Computed values

Cr5NiPt2N2 (I4/mmm, #139) by PBEsol (remark: doubtful: the cell and its end members may not have kept one structure) => ΔH_mix relative to Ni3PtN (Pm-3m) and Cr3PtN (Pm-3m) 3.902 meV per atom
CrNi2PtN (P4/mmm, #123) by RPA@PBEsol (remark: doubtful: it includes the strain energy of another functional's geometry) => ΔH_mix relative to Ni3PtN (Pm-3m) and Cr3PtN (Pm-3m) -34.98 meV per atom